DFT-r2SCAN run on Sr2AuPd3Ga4 (P-4m2, tetragonal) finished: DOS within ~0.2 eV of E_F = 0.504 states/eV per atom
TASK run on Bi2TeO6 (Aea2, orthorhombic) finished: median optical transition energy = 8.457 eV
DFT-r2SCAN run on Mg2Mn2S3Se (Cm), +3% uniaxial strain along [001] finished: average electron effective mass = 1.39 mₑ
vdW-DF-cx run on Y2O2Te (I4/mmm, tetragonal), (110) plane strained biaxially by +1% (remark: doubtful) finished: average electron effective mass = 1.93 mₑ
DFT-PBEsol run on Mo2RuCo5 (Amm2, orthorhombic) finished: ΔH_f = -0.08 eV/atom
PET-MAD-S 1.6 (machine-learned potential) run on AgBr4 (C2/m, monoclinic) (remark: doubtful: it includes the strain energy of another functional's geometry) finished: ΔH_f = -0.27 eV/atom
AK13 run on Pb5S2SeTe2 (I4mm, tetragonal), (110) plane strained biaxially by +3% finished: calculated direct band gap = 1.584 eV
BEEF-vdW run on Ti6In2C (Fm-3m, cubic) finished: DOS within ~0.2 eV of E_F = 1.354 states/eV per atom, spin polarization P close to the Fermi level = -21.50 %, largest local spin magnetic moment μ_spin = 0.279 μ_B
DFT-r2SCAN run on Bi4Ta2O11 (P-1, triclinic) finished: ΔH_f = -2.13 eV/atom
DFT-r2SCAN run on InGaBi2 (P3m1, trigonal) finished: lowest optical-branch frequency at the BZ center (negative for an imaginary mode) = 20.54 1/cm
DFT-PBEsol run on MgLa2TaO6 (R-3, rhombohedral) finished: ΔH_f = -3.17 eV/atom
MACE-MPA-0 (machine-learned potential) run on YLuLa2O6 (P-3m1, trigonal) finished: ΔH_f = -3.42 eV/atom
MACE-MPA-0 (machine-learned potential) run on TaTi3C2Si2 (Pmm2, orthorhombic) finished: ΔH_f = -0.30 eV/atom
LDA (VWN) run on Co4LiGaGe2 (P4/mmm) finished: DOS within ~0.2 eV of E_F = 0.646 states/eV per atom
LAK run on Ru2NiSn (P4/mmm, tetragonal) (remark: doubtful: it includes the strain energy of another functional's geometry) finished: ΔH_f = 0.13 eV/atom
DFT (LDA) run on Ti2CoNi (I4/mmm), on the lattice of Ti2CoAl finished: DOS within ~0.2 eV of E_F = 1.640 states/eV per atom
PET-OMat-S+D3(BJ) (machine-learned potential) run on GeH3Cl (Cmc2_1, orthorhombic) finished: volume = 15.8 Å^3/atom
DFT-r2SCAN run on ZrNb2MoB4 (R-3m, rhombohedral), using the ZrNb2MoC4 cell parameters finished: nearest-neighbor distance averaged over all atoms = 2.237 Å, mean bond length between the B site and its 6 nearest neighbours = 2.253 Å
DFT-PBEsol run on MoWCoNi2Si4 (C2, monoclinic), P = 8 GPa finished: volume = 13.3 Å^3/atom
vdW-DF2 run on In4AlP3SbAs (Cm, monoclinic), P1 configuration, 67% heteroatomic pairs (remark: doubtful: the gap is so narrow that the bands may be crossed or inverted) finished: calculated electronic band gap = 0.11 eV
DFT-r2SCAN run on CoNiCu6 (P4/mmm) finished: DOS within ~0.2 eV of E_F = 0.440 states/eV per atom, spin polarization P close to the Fermi level = -23.80 %, largest local spin magnetic moment μ_spin = 1.858 μ_B
MACE-MPA-0 (machine-learned potential) run on Co2Si (Fm-3m, cubic) finished: longitudinal wave speed c_L in a polycrystal = 6.438 km s⁻¹, transverse sound velocity v_t of the polycrystalline aggregate = 2.990 km s⁻¹, elastic Debye temperature θ_D = 433.9 K
PBEsol+D3(BJ) run on BaZnPbGa2 (Imm2, orthorhombic) finished: volume = 23.2 Å^3/atom
DFT-r2SCAN run on Pt2Pd3Cu (P4/mmm, tetragonal), [100] axis strained uniaxially by +0.8% finished: DOS within ~0.2 eV of E_F = 1.423 states/eV per atom, E_strained − E_unstrained = 0.444 meV per atom, σ_uniaxial (tensile > 0) = 1.279 GPa